compound & symmetry & case & method & remark & result \\
\hline
monoclinic Sn$_{2}$Mg$_{2}$GeO$_{8}$ & C2/m & - & TPSS & - & m$_{h}$* (harmonic average over directions) 6.685 m₀ \\
monoclinic SnGeGaSb$_{3}$Te$_{8}$ & Pm & - & PET-OMat-S (machine-learned potential) & - & lowest zone-centre optic mode frequency (negative when imaginary) 15.82 1/cm \\
hexagonal ordered W$_{0.5}$Mo$_{0.5}$Co$_{3}$ & P$\bar{6}$m2 & at 20 GPa & PET-OMat-S (machine-learned potential) & - & atomic volume 10.7 Å³/atom \\
Al3P2As & Imm2 & - & PBEsol & - & m$_{h}$* (harmonic average over directions) 0.309 m₀ \\
orthorhombic MoW$_{2}$GeSi$_{5}$ & Fmm2 & +2.4% biaxial strain in the (001) plane & PET-OMAD-S (machine-learned potential) & - & total energy per atom referenced to zero strain 20.61 meV per atom; mean in-plane stress σ$_{∥}$ (positive = tensile) 9.849 GPa \\
ordered AlSe$_{0.5}$S$_{0.5}$ & - & sheet, +2% biaxial strain in its plane & HSE06@PBE & doubtful & electron affinity (EA) 3.74 eV \\
Mg3Sb2 & P-3m1 & -2% biaxial strain in the (10-10) plane & PW91 & - & total energy per atom referenced to zero strain 4.843 meV per atom; mean in-plane stress σ$_{∥}$ (positive = tensile) -1.450 GPa \\
anti-NiAs-type NbN & - & - & AM05 & - & mean density of states in a window of roughly ±0.2 eV centred on E$_{F}$ 0.202 states/eV per atom; average Fermi velocity 4.788 10⁵ m/s \\
monoclinic ordered PbS$_{0.4}$Se$_{0.6}$ & C2/m & - & MACE-MPA-0 (machine-learned potential) & - & enthalpy of formation -0.56 eV per atom \\
cubic perovskite TaAgO$_{3}$ & - & +4.5% biaxial strain in the (001) plane & GLLB-SC & - & m$_{h}$* (harmonic average over directions) 1.696 m₀ \\
orthorhombic Ti$_{5}$HfSi$_{6}$ & Pmmm & at 10 GPa & r2SCAN & - & atomic volume 14.0 Å³/atom \\
hexagonal Al$_{3}$PAs$_{2}$ & P6$_{3}$mc & - & GFN1-xTB (tight binding) & - & compression modulus 68 GPa \\
rhombohedral Cu$_{3}$AuO$_{2}$ & R$\bar{3}$m & at 2.5 GPa & HSE03 & - & computed energy band gap 1.54 eV \\
CrOCl & - & sheet & PBEsol & - & nearest-neighbor distance averaged over all atoms 2.079 angstrom; height difference Δz between the highest and lowest atoms 5.041 angstrom; a 3.160 angstrom; b 3.834 angstrom; avg. NN distance at the Cr site (4 neighbors) 1.990 angstrom \\
Ba2RuSnO6 & P4/mmm & - & r2SCAN & - & mean density of states in a window of roughly ±0.2 eV centred on E$_{F}$ 0.196 states/eV per atom; degree of spin polarisation around E$_{F}$ -67.26 %; maximum atom-resolved spin moment 1.643 μ_B \\
monoclinic MoWS$_{2}$Se$_{2}$ & Cm & +1.6% uniaxial strain along [010] & PBE+D3(BJ) & - & atomic volume 18.8 Å³/atom \\
tetragonal SeI$_{2}$ & P4$_{2}$/mnm & - & TASK & - & electron band mass 0.70 m₀ \\
tetragonal ordered Al$_{0.5}$Ga$_{0.5}$P & P$\bar{4}$m2 & - & PBE & doubtful & electron band mass 0.48 m₀ \\
monoclinic SnHfO$_{4}$ & P2$_{1}$/m & on the lattice of HfTiO4 & PBEsol & - & electron band mass 0.47 m₀ \\
tetragonal PdCoFe$_{2}$ & P4/mmm & -1.5% biaxial strain in the (001) plane & vdW-DF-cx & - & net spin moment 1.90 Bohr magnetons per atom \\
GeInSbTe$_{4}$ & - & sheet & HSE06@PBE & - & computed minimum direct band gap 1.093 eV \\
rhombohedral ordered GaP$_{0.8}$As$_{0.2}$ & R3m & - & GFN1-xTB (tight binding) & - & isotropic shear modulus μ (Hill approximation) 37.03 GPa; E$_{Hill}$ 93.68 GPa; elastic stiffness c11 121.6 GPa; elastic stiffness c12 43.19 GPa; elastic stiffness c13 34.51 GPa; elastic stiffness c33 130.4 GPa \\
monoclinic ordered Hf$_{0.5}$Zr$_{0.5}$O$_{2}$ & Pc & -2% biaxial strain in the (100) plane & PBEsol & - & computed minimum direct band gap 3.821 eV \\
tetragonal Ga$_{3}$Co$_{2}$Ir & P4/mmm & at 9 GPa & r2SCAN & - & mean density of states in a window of roughly ±0.2 eV centred on E$_{F}$ 0.349 states/eV per atom; degree of spin polarisation around E$_{F}$ 33.87 %; maximum atom-resolved spin moment 0.689 μ_B \\